Task: estimate the rev-vdW-DF2 result for a two-dimensional structure of tetragonal ordered FeS₀.₅Se₀.₅ [P4mm, No. 99] (3 layers) (remark: doubtful).
Answer: density of states within about 0.2 eV of the Fermi level 0.626 states/eV per atom

Task: estimate the r2SCAN result for a neutral Hf-on-Sn antisite (site 1 of 2) in orthorhombic Sn₂HfGeO₈ [Imm2, No. 44] (36-atom cell).
Answer: computed widest gap near the Fermi level 2.668 eV and computed gap between filled and empty levels 2.668 eV

Q: What does PBEsol give for ScIn3O6 [Pc]?
A: The computed band gap is 1.85 eV.

Task: estimate the PBE result for a P atom occupying a S lattice site (site 4 of 4) in monoclinic Zn₂CdS₂Se [Cm, No. 8] (8.33% P).
Answer: lattice constant a 15.07 Å, lattice constant b 3.987 Å, lattice constant c 9.646 Å, mean distance from the doped site to its 4 nearest neighbours 2.407 Å and change in volume per atom 0.061 %

Task: estimate the PBE result for L12 Pd3Pt [Pm-3m].
Answer: volume 15.3 Å³ per atom

Q: What does PET-OMat-S (machine-learned potential) give for a neutral missing Ti atom (site 2 of 4) in monoclinic Ti₃CN₂ [C2/m, No. 12] (36-atom cell, from the pure elements)?
A: The formation energy is 4.48 eV.

Q: What does rev-vdW-DF2 give for FeSe [P4/nmm] (remark: doubtful)?
A: The density of states within about 0.2 eV of the Fermi level is 0.754 states/eV per atom and the mean Fermi velocity is 2.446 10⁵ m/s.

Task: estimate the optB88-vdW result for a two-dimensional structure of rhombohedral GeBiSbTe₄ [R3m, No. 160] (2 layers).
Answer: cleavage energy 0.45 J/m²

Q: What does PBEsol give for trigonal ordered Al₀.₅Ga₀.₅As [P3m1, No. 156]?
A: The lattice constant a is 3.996 Å, the lattice constant c is 6.579 Å, the density is 4.499 g/cm³, the mean distance to the nearest neighbour is 2.451 Å and the mean distance from Al to its 4 nearest neighbours is 2.453 Å.

Task: estimate the r2SCAN result for an Au atom occupying a Ru lattice site in trigonal ZrRuP (zirconium ruthenium phosphide) [P31m, No. 157] (1 in 9).
Answer: density of states within about 0.4 eV of the Fermi level 0.479 states/eV per atom

Q: What does PET-OMat-S (machine-learned potential) give for a (100) slab of orthorhombic MnAs (manganese monoarsenide) [Pnma, No. 62] (5.4 Å film)?
A: The surface energy is 1.55 J/m².

Task: estimate the PBE result for a (10-10)-oriented trigonal Co₂Pd surface [P-3m1, No. 164] (6.8 Å film).
Answer: density of states within about 0.2 eV of the Fermi level 1.126 states/eV per atom, spin polarisation near the Fermi level -72.98 % and largest spin moment on one atom 1.965 μB

Q: What does PBE0@PBE give for a (110)-oriented monoclinic ordered PbS₀.₈Te₀.₂ surface [C2/m, No. 12] (8.2 Å film)?
A: The ionization energy is 5.42 eV.

Task: estimate the PBE result for KNaSb2O6 [R3].
Answer: computed band gap 2.82 eV

Q: What does LDA give for a (0001)-oriented rhombohedral InScO₃ surface [R-3, No. 148] (14.3 Å film)?
A: The electron affinity is 3.73 eV.

Q: What does LAK give for the neutral N self-interstitial in trigonal Ta₆C₂N [P312, No. 149] (27-atom cell)?
A: The density of states within about 0.4 eV of the Fermi level is 0.340 states/eV per atom.